gaseous ZrCl4(thf)⁻, doublet, anion of: tetrachloro(tetrahydrofuran)zirconium by ωB97X-D3(BJ) -> largest angle subtended at Zr by Cl and O 173 degrees
gaseous ZrCl3(OiPr)⁻, doublet, anion of: trichloro(isopropoxo)zirconium by ωB97X-D3(BJ) -> largest angle subtended at Zr by Cl and O 135 degrees
gaseous ZrCl3(O2CH)⁺, doublet, cation of: trichloro(formato)zirconium by ωB97X-D3(BJ) -> largest angle subtended at Zr by Cl and O 134 degrees, angle subtended at Zr by two O atoms 62 degrees